Calculated properties

At the HSE06 on r2SCAN geometries level, monoclinic β-Ga2O3 (C2/m) with 8.33% of the Ga atoms replaced by Re (3.2×10²¹ cm⁻³) (r2SCAN cell dimensions of the dopant-free crystal, periodic neutral dopants on 6-coordinate sites with O ligands, spin-orbit effects excluded) (remark: not checked against measurements) shows a calculated mean energy of the majority-spin Re d level in the gap above the valence band edge of 3.03 eV, a calculated E_min(Re d, majority spin, gap) − E_VBM of 2.71 eV, a calculated upper edge of the majority-spin rhenium d level in the band gap above the valence-band maximum of 3.37 eV, an occupancy of the majority-spin Re d-like gap state of 100 % and a Re weight of the majority-spin Re d level in the band gap of 78 %.
At the HSE level, the Y_La–Al_La pair in hexagonal lanthanum(III) oxide (P-3m1, No. 164) (charge -1, spin 1/2, about Cs symmetry, nucleus: La with 7 O at 2.36 to 2.72 Å, 6.96 Å from the atom with the most spin) (remark: the isotropic part lacks core polarization) shows an eigenvalue of the ¹³⁹La hyperfine interaction tensor with the smallest absolute value of 11.7 MHz, an intermediate-magnitude principal value of the ¹³⁹La hyperfine tensor of 12.5 MHz and a largest-magnitude principal value of the HFC tensor A(¹³⁹La) of 12.6 MHz.
At the r²SCAN level, an O atom (bonded to 1 In and 3 Zn; 3.51 Å from the defect) at an O vacancy (charge +2; the missing O was bonded to 4 Zn; nearest metals Zn at 2.1 Å, Zn at 2.4 Å, Zn at 2.5 Å, Zn at 3.1 Å and Zn at 3.2 Å) in a-In-Zn-O (cation ratio In:Zn = 1:5) (remark: not checked against measurements; a learned potential made the glass; includes a lasting rearrangement of the glass; without the cell's charged background, about 0.2 eV higher per unit of positive charge; with the core hole its sign may differ) shows an initial-state O 1s core-level shift (CLS) from the mean O binding energy in the defect-free film of 0.01 eV and an initial-state oxygen 1s core-electron binding energy minus that of the same atom without the defect of -0.06 eV.
At the r2SCAN on HSE06 geometries level, Al on Y's site in cubic Y2O3 (Ia-3) (charge -1, spin 1/2, on the Y site with 6 O at a mean 2.28 Å, about C1 symmetry, nucleus: Y with 6 O at 2.22 to 2.47 Å, 3.77 Å from the atom with the most spin) shows a local spin population from Voronoi analysis of 0.181 electrons.
At the rev-vdW-DF2 level, adsorbed SiH3CH3 splitting into adsorbed CH3 and adsorbed SiH3 on the Si-terminated (110) facet of Mo3Si, precovered with 3.0 CO nm⁻² (A = 1.35 nm²) shows a C-Si bond length in the transition state (breaking bond) of 2.25 Å, a ν‡ (magnitude of the imaginary frequency, fixed slab) of 282 1/cm, a net Bader charge on the adsorbate in the activated complex of -0.55 e and a ZPE(TS) − ZPE(reactant state) of -0.05 eV.
At the LAK on r2SCAN geometries level, an O atom (bonded to 2 In and 2 Zn; 3.43 Å from the defect) at an O vacancy (charge +2; the missing O was bonded to 2 In and 1 Zn; nearest metals In at 2.1 Å, Zn at 2.2 Å, In at 2.3 Å, Zn at 2.6 Å and Zn at 3.2 Å) in a-In-Zn-O (cation ratio In:Zn = 1:2) (remark: such values missed their lab check; a learned potential made the glass) shows a ¹⁷O quadrupolar coupling constant C_Q of 1.08 MHz.
According to r2SCAN+rVV10, a C atom (in C6H18N3Ta; bonded to 3 H and N; one of 6 alike) of the adsorbed product of the step O-Ta(NMe2)4* + H → O-Ta(NMe2)3* + HNMe2 (earlier: Ta(NMe2)5 binds at O-H and loses NMe2 as HNMe2) on hydroxylated α-cristobalite SiO2(101) (single silanols, 4.9 OH/nm²) (adsorbate coverage of 0.61 per nm²) (remark: the product may have lower forms) has a shortest C–H bond length of 1.09 Å, a distance from C to its farthest bonded H neighbor of 1.10 Å, a length of the C–N bond of 1.46 Å and a vertical offset Δz from the highest non-H atom of the pre-adsorption surface of 2.7 Å.
According to optB88-vdW//rev-vdW-DF2, the reaction Rh(EtCp)(cod)* → Rh(EtCp)* + cod* on Rh(211) precovered with 1.1 (EtCp) per nm² (1.78 nm² cell, cod: 1,5-cyclooctadiene) (remark: the same calculation in rev-vdW-DF2 missed its lab check on clean surfaces' barriers; DFT didn't follow the whole path) has a TS energy vs. gas-phase reactant of -2.47 eV.